* tetragonal BaSrF4 (space group P4mm): r²SCAN+rVV10 E_form -4.2 eV/atom
* tetragonal Hf2FeSi2 (space group P4/mbm): r2SCAN meta-GGA highest magnetic moment on any atom 2.33 μ_B, magnetization 0.00 T, absolute spin polarisation at the Fermi level 0.0 %, E(lowest non-FM order) − E(FM) -45 meV per magnetic atom